First-principles data

When SiHMe3 adsorbed on TiN(111), with a full layer of O in the places of the next N (coverage 1.08 per nm², intact) is calculated with vdW-DF2 (remark: not checked against measurements; an idealized termination), the adsorption energy, negative when adsorption is favourable is -0.35 eV. When CH3NH2 adsorbed on the Si-terminated TaSi2(10-12) surface is calculated with RPBE//rev-vdW-DF2 (remark: the same calculation in rev-vdW-DF2 missed its lab check), the surface binding energy of the adsorbate, Eb (negative if bound) is -0.43 eV and the reaction energy to form it from the gases CH4, NH3 and H2 is 0.73 eV. When pyridine adsorbed on bare β-Si3N4(0001) (coverage 0.67 per nm², intact) is calculated with RPA@PBEsol//r2SCAN+rVV10 (remark: not checked against measurements; the surface is metastable, as it has a lower form), the adsorption energy, negative when adsorption is favourable is -4.91 eV. When SiHCl3 on 4H-SiC(0001) terminated by one OH group per surface Si atom (coverage 1.02 per nm², intact) is calculated with rev-vdW-DF2//r2SCAN+rVV10 (remark: not checked against measurements; an idealized termination), the adsorption energy, negative when adsorption is favourable is -0.31 eV. When F adatom on clean m-ZrO2(001) (coverage 0.93 per nm²) is calculated with HSE06-D3//r2SCAN+rVV10 (remark: not checked against measurements; the surface is metastable, as it has a lower form; a bond of the surface opens), the adsorption energy, negative when adsorption is favourable is -3.61 eV and the energy of adsorption from half an isolated F2 molecule is -2.84 eV. When PF3 on Ni-terminated delta-Ni2Si(100) (axes b < a < c) is calculated with rev-vdW-DF2 (remark: this method missed its lab check), the surface binding energy of the adsorbate, Eb (negative if bound) is -1.64 eV and the reaction energy to form it from the gases HF, PH3 and H2 is -3.04 eV. We ran RPA+rSE@PBEsol//r2SCAN+rVV10 on AlMe2Cl adsorbed on fluorinated bixbyite Y2O3(111), with 3.1 bridging F per nm² (coverage 0.52 per nm², intact) (remark: not checked against measurements; counts from the monomer, though the vapour can be largely dimers) and found that its adsorption energy, negative when adsorption is favourable is -2.89 eV. When Hf(OiPr)4 adsorbed on Ru(0001), with a full layer of H in fcc hollows (coverage 0.63 per nm², intact) is calculated with vdW-DF2 (remark: not checked against measurements; counts from the monomer, though the vapour can be largely dimers), the adsorption energy, negative when adsorption is favourable is -0.95 eV. We ran r2SCAN+rVV10//rev-vdW-DF2 on ZnCl2 adsorbed on the Co (0001) facet (remark: the same calculation in rev-vdW-DF2 missed its lab check; some starts fell apart, so it may be short-lived) and found that its surface binding energy of the adsorbate, Eb (negative if bound) is -1.78 eV and its formation energy w.r.t. Zn(s) + HCl(g) + H2(g) is -2.51 eV. When GaEt3 adsorbed on amorphous SiO2 with 4.1 Si-CH3 per nm² (coverage 0.69 per nm², intact) is calculated with rev-vdW-DF2//r2SCAN+rVV10 (remark: not checked against measurements; one small patch, and a learned potential made the glass), the adsorption energy, negative when adsorption is favourable is -0.64 eV. We ran ωB97M-V//r2SCAN+rVV10 on aniline adsorbed on GaN(0001), with NH2 on three in four of the top Ga atoms and NH3 on the rest (coverage 0.95 per nm², intact) (remark: not checked against measurements; the slab has an unscreened polarization field) and found that its adsorption energy, negative when adsorption is favourable is -0.71 eV. When SiCl4 adsorbed on H-terminated diamond(111) (one H per surface C) (coverage 1.14 per nm², intact) is calculated with r2SCAN+rVV10 (remark: not checked against measurements), the adsorption energy, negative when adsorption is favourable is -0.35 eV. When MeOH adsorbed on Si(111), with one CH3 on each top Si atom (coverage 0.87 per nm², intact) is calculated with HSE06-D3//r2SCAN+rVV10 (remark: not checked against measurements), the adsorption energy, negative when adsorption is favourable is -0.18 eV. When MoO2(acac)2 adsorbed on Mo(111) (acac: acetylacetonate) is calculated with optB88-vdW//rev-vdW-DF2 (remark: the same calculation in rev-vdW-DF2 missed its lab check; some starts fell apart, so it may be short-lived), the surface binding energy of the adsorbate, Eb (negative if bound) is -6.75 eV and the ΔE_form (ref. Mo(s), CH4(g), H2O(g), H2(g)) is 2.88 eV. We ran RPBE//rev-vdW-DF2 on Ru(Me-amd)2(CO)2 adsorbed on Ru/Si-terminated CsCl-type RuSi(110) (Me-amd: N,N'-dimethylacetamidinate) (remark: the same calculation in rev-vdW-DF2 missed its lab check) and found that its surface binding energy of the adsorbate, Eb (negative if bound) is 0.34 eV and its reaction energy of formation from solid ruthenium and the gases CH4, NH3, H2O and H2 is 15.59 eV. We ran r2SCAN+rVV10 on AlCl3/fluorinated α-Al2O3(0001) (15.3 bridging F nm⁻²) (coverage 0.73 per nm², intact) (remark: not checked against measurements; counts from the monomer, though the vapour can be largely dimers) and found that its adsorption energy, negative when adsorption is favourable is -0.41 eV. When benzene adsorbed on hydroxylated monoclinic HfO2(-111), with 2.3 terminal OH and 2.3 bridging OH per nm² (coverage 0.76 per nm², intact) is calculated with r2SCAN+rVV10 (remark: not checked against measurements), the adsorption energy, negative when adsorption is favourable is -0.72 eV. We ran HSE06-D3//r2SCAN+rVV10 on atomic H adsorbed on GaAs(110), with one OH on each top Ga and one H on each top As (coverage 0.74 per nm²) (remark: not checked against measurements; the surface is metastable, as it has a lower form; at best metastable, as a reacted form is lower in r2SCAN+rVV10; a bond of the surface opens) and found that its adsorption energy, negative when adsorption is favourable is -0.56 eV and its energy of adsorption from half an isolated H2 molecule is 1.71 eV. When AlMe2Cl adsorbed on hydroxylated wurtzite ZnO(10-10), with 3.0 terminal OH, 3.0 bridging OH and 3.0 H2O per nm² (coverage 0.75 per nm², intact) is calculated with rev-vdW-DF2//r2SCAN+rVV10 (remark: not checked against measurements; counts from the monomer, though the vapour can be largely dimers; a bond of the surface opens), the adsorption energy, negative when adsorption is favourable is -1.76 eV. We ran rev-vdW-DF2 on adsorbed MoOCl4 on the distorted bare c-TaN(100) surface (coverage 0.65 per nm², intact) (remark: the same calculation in r2SCAN+rVV10 missed its lab check; partly dissociated, with a bond stretched by over 18%; the thin slab distorts; the surface is metastable, as it has a lower form; at best metastable, as a reacted form is lower in r2SCAN+rVV10) and found that its adsorption energy, negative when adsorption is favourable is -6.60 eV. We ran rev-vdW-DF2//r2SCAN+rVV10 on Ge(100)-(2×1) with one Cl on each dimer atom and adsorbed WF6 (coverage 0.78 per nm², intact) (remark: not checked against measurements) and found that its adsorption energy, negative when adsorption is favourable is -0.18 eV. When WF6 on clean Pt(111) (coverage 0.94 per nm², intact) is calculated with vdW-DF2 (remark: the same calculation in r2SCAN+rVV10 missed its lab check), the adsorption energy, negative when adsorption is favourable is -0.33 eV. When CH3CCH adsorbed on Si-terminated CoSi2(111) is calculated with r2SCAN+rVV10//rev-vdW-DF2 (remark: the same calculation in rev-vdW-DF2 missed its lab check), the surface binding energy of the adsorbate, Eb (negative if bound) is -2.69 eV and the E_form using CH4 gas and H2 gas as references is 2.62 eV. When CH3CH2CH3 adsorbed on Mo/Si-terminated tetragonal MoSi2(110) is calculated with RPBE//rev-vdW-DF2 (remark: the same calculation in rev-vdW-DF2 missed its lab check), the surface binding energy of the adsorbate, Eb (negative if bound) is 0.14 eV and the E_form using CH4 gas and H2 gas as references is 1.74 eV. We ran rev-vdW-DF2//r2SCAN+rVV10 on SiH3(NMe2) adsorbed on bare amorphous InGaZnO4 (coverage 0.86 per nm², intact) (remark: not checked against measurements; one small patch, and a learned potential made the glass; at best metastable, as a reacted form is lower in r2SCAN+rVV10) and found that its adsorption energy, negative when adsorption is favourable is -1.85 eV. When TiCl4 adsorbed on fluorinated MgO(111), with 13.1 bridging F per nm² (coverage 1.09 per nm², intact) is calculated with RPBE-D3//r2SCAN+rVV10 (remark: not checked against measurements), the adsorption energy, negative when adsorption is favourable is -0.44 eV. We ran optB88-vdW//rev-vdW-DF2 on CH3CH(CH3)OH adsorbate on Al-terminated γ-TiAl (110) (remark: the same calculation in rev-vdW-DF2 missed its lab check) and found that its surface binding energy of the adsorbate, Eb (negative if bound) is -0.91 eV and its reaction energy to form it from the gases CH4, H2O and H2 is 1.21 eV. We ran r2SCAN+rVV10//rev-vdW-DF2 on cyclo[CH2CH2CH2CHCH] on Si-terminated C54 TiSi2(111) (remark: the same calculation in rev-vdW-DF2 missed its lab check) and found that its surface binding energy of the adsorbate, Eb (negative if bound) is -0.87 eV and its E_form using CH4 gas and H2 gas as references is 4.56 eV. When surface-bound C2H4 on PtSi (011) in the b < a < c axis setting, Si-terminated is calculated with optB88-vdW//rev-vdW-DF2 (remark: the same calculation in rev-vdW-DF2 missed its lab check), the surface binding energy of the adsorbate, Eb (negative if bound) is -1.76 eV and the E_form using CH4 gas and H2 gas as references is 0.55 eV. When Si0.5Ge0.5(100)-(2×1) with H-capped dimers (one H per dimer atom) and adsorbed HI (coverage 0.82 per nm², intact) is calculated with ωB97M-V//r2SCAN+rVV10 (remark: not checked against measurements; one random arrangement of the alloy), the adsorption energy, negative when adsorption is favourable is -0.22 eV. We ran RPBE//rev-vdW-DF2 on atomic F adsorbed on Si-terminated Mo5Si3(110) (remark: the same calculation in rev-vdW-DF2 missed its lab check) and found that its surface binding energy of the adsorbate, Eb (negative if bound) is -4.62 eV and its E_form using HF gas and H2 gas as references is -0.94 eV. When C2H4 adsorbed on Al-terminated θ-CuAl2(001) precovered with 10.9 N per nm² (1.46 nm² cell) is calculated with RPBE//rev-vdW-DF2 (remark: the same calculation in rev-vdW-DF2 missed its lab check on clean surfaces; the surface itself rearranges; may include a further rebuilding of the surface), the surface binding energy of the adsorbate, Eb (negative if bound) is 0.31 eV and the shift in adsorption energy vs. the clean surface (positive if weaker) is 1.00 eV.